Computed values

| crystal | symmetry | system | method | remark | magnetic moment [Bohr magnetons per atom] |
|---|---|---|---|---|---|
| VNbC2 | P-6m2 | -3% biaxial strain in the (0001) plane | AM05 | - | 0.00 |
| IrCoNiAl | F-43m | - | r²SCAN | - | 0.67 |
| MnCuTi2O6 | #146 | - | DFT-LDA | - | 0.40 |
| RhCo | Pm-3m | - | WC+SOC | - | 1.53 |
| half-Heusler ErNiBi | F-43m | - | GGA-PBEsol | - | 0.93 |
| TiFe3Co2 | #65 | -2% biaxial strain in the (010) plane | GGA-PBE | doubtful | 1.50 |
| CuZnVO4 | #91 | - | r²SCAN | - | 0.15 |
| CeRhCd2In3 | #115 | - | revTPSS | - | 0.12 |
| CaCo3Pt4O12 | Im-3 | - | PBE+U | - | 0.45 |
| K2MgCrF6 | #139 | at 5 GPa | TASK | - | 0.40 |
| Ni8CO | #123 | spins ferromagnetic | rVV10 | - | 0.22 |
| CuMnSb | #119 | +1% biaxial strain in the (100) plane | GGA-PBE | - | 0.00 |